formula, case, method, remark, κ_L reduction at 300 K [%], 1/κ_defective − 1/κ_pristine at 300 K [m K/kW]
monoclinic HfO₂, "substitutional aluminum on the hafnium site, charge state -1, free-carrier scattering neglected, defect concentration 1 × 10²⁰ cm⁻³, directionally averaged", HSE06 (partly with r2SCAN force constants) + T-matrix and Boltzmann transport, the same calculation in r2SCAN missed its lab check on dopants that give free carriers; the defect's scattering is probably a little low; the host's anharmonic force constants fit less well than usual, 15, 14